We ran HSE06 on an N dangling bond (backed by three Ga) with S in place of the N near the interface of Al2O3 on GaN(0001) (N-face GaN(000-1)/Al2O3, interface no. 2, 1.3 Å on the GaN side) (remark: one site in one model; not checked against measurements) and found that its passivation reaction energy (negative if exothermic) exchanging atoms with orthorhombic S8 and N2 molecules (Fermi level at mid-gap of GaN) is -1.77 eV.

We ran PBEsol on a single Mo adatom on the W(110) surface alloy with 25 at.% Pd in the outermost layer (remark: the same calculation in r2SCAN+rVV10 missed its lab check on metal adatoms; the added element's arrangement is assumed) and found that its adsorption energy from the free atom (negative if bound) is -6.141 eV.

We ran RPBE ΔSCF on r2SCAN+rVV10 geometries on a Cl atom (bonded to Ti of the surface) of reacted SiMe3Cl (split into C3H9Si (on Si and Ti) and Cl (on Ti)) on clean C54-TiSi2(001) (surface coverage 0.64 nm⁻²) (remark: its lab check passed, but had no case like this; the thin slab distorts; the surface is metastable, as it has a lower form; other products may be lower) and found that its core-level Cl 2p3/2 binding energy (from the Fermi level, calibrated to one measured line) is 198.17 eV.

When an O atom (neighbours Ga at 1.84 Å (which has 4 O), In at 2.07 Å (5 O), In at 2.17 Å (5 O)) in amorphous InGaZnO4 generated with a cooling rate of 270 K/ps (sample 1, generated by quenching, no defect introduced) is calculated with r2SCAN ΔSCF (remark: not checked against measurements; a learned potential made the glass), the core-level O 1s binding-energy shift (relative to its element's mean in the defect-free film) is -0.09 eV.

We ran optB88-vdW//rev-vdW-DF2 on the reaction Ru(acac)2* + O* → Ru(acac)* + CH3C(O)2CHC(CH3)O* on Ru(10-15) (acac: acetylacetonate) (remark: this method puts whole depositions too far uphill) and found that its reaction energy (each species adsorbed separately) is 0.43 eV.

We ran HSE06 on a Si dangling bond (backed by three Si, a centre of the Pb family) with added F near the interface of Si(001) surface covered with Si4O5N2 (0.9 Å on the silicon side of interface no. 1) (remark: one site in one model; the site was built around H, so may be tight; a lower structure may be missing; not checked against measurements) and found that its binding energy (positive if bound) relative to interstitial F 5.3 Å into the Si (Fermi level at the VBM of Si) is 1.72 eV, its binding energy (positive if bound) relative to interstitial F 5.3 Å into the Si (Fermi level at mid-gap of Si) is 2.29 eV and its binding energy (positive if bound) relative to interstitial F 5.3 Å into the Si (Fermi level at the CBM of Si) is 2.38 eV.

When normal Hf-O bond near the interface of a-HfO2 on a-In2O3 (2.0 Å into the amorphous HfO2 from interface 1, total charge 0, reaction: Hf-O + H2 → Hf-H + H-O) is calculated with r²SCAN (remark: one path at one site in one model; an end point may not be fully relaxed; not checked against measurements), the energy of the initial state relative to the neutral site alone and H2 in the gas is 0.49 eV and the energy of the transition state relative to the neutral site alone and H2 in the gas is 1.84 eV.

We ran LC-ωPBE-D3(BJ)/SMD//B3LYP-D4 on the cleavage of the Ti–O bond by aqueous HF2⁻ in the Ti(OH)3-OTi(OH)3 cluster model of TiO2 (3 added explicit waters, c(etchant) = 1 mol/L, via initial addition of the new group to the metal) (remark: this method missed its lab check; the metal has fewer neighbors than in many solids, so may react far more easily than its film; the metal may hold too few waters; ωB97M-V's barriers on metals are below measured ones; forms with a further bridge, which can be much lower, were left out) and found that its Gibbs energy barrier at 25 °C (largest rise from the reactants or any minimum reached first) is 44.3 kJ/mol and its log10 of the Eyring rate per bond in s⁻¹ (25 °C, 1 mol/L of etchant) is 5.0.

We ran r2SCAN+rVV10 on the reaction SbH3(g) → SbH2* + H* (dissociative adsorption) at facing atoms of two dimer rows (bare Si and bare Si) on clean Si(001)-2×1 (2.36 nm² cell) (remark: this method missed its lab check on barriers; a state with two lone dangling bonds may have a lower, spin-polarized form; no saddle was found) and found that its activation barrier (from the start of the path) is 0.00 eV.

When Sn2Zr (No. 70) (crystal structure from r²SCAN, cell edges a, b, c in order of increasing length) is calculated with PBEsol, the product ρλ of resistivity and mean free path (constant mean free path, along a) is 15.8 ×10⁻¹⁶ Ω m², the product ρλ of resistivity and mean free path (constant mean free path, along b) is 18.4 ×10⁻¹⁶ Ω m², the product ρλ of resistivity and mean free path (constant mean free path, along c) is 19.3 ×10⁻¹⁶ Ω m² and the product ρλ of resistivity and mean free path (constant mean free path, from the conductivity's mean over directions) is 17.7 ×10⁻¹⁶ Ω m².

When Ge(100)-(2×1) with one OH and one H on each dimer (OH all on the same side of the row) and adsorbed ZrCl4 (coverage 0.78 per nm², reacted: split into ZrOHCl3 (with OH from the surface, on O) and Cl (on Ge), 1 Zr-Cl bond opened) is calculated with HSE06-D3//r2SCAN+rVV10 (remark: not checked against measurements; other products may be lower), the reactive adsorption energy from the gas (negative if exothermic) is -1.91 eV.

We ran optB88-vdW//r2SCAN+rVV10 on the reaction Ru(EtCp)2 → C14H17Ru* + H* (by C-H scission; Ru(EtCp)2 = bis(ethylcyclopentadienyl)ruthenium) at a full inhibitor layer of acetylacetone (enol) (bound by Hacac → C5H7O2* + ½ H2; 3.3 per nm²), less one molecule per cell, on bare Mo(110) (1.54 nm² cell) (remark: not checked against measurements) and found that its reaction energy (from the separated reactants to the adsorbed products) is -0.44 eV.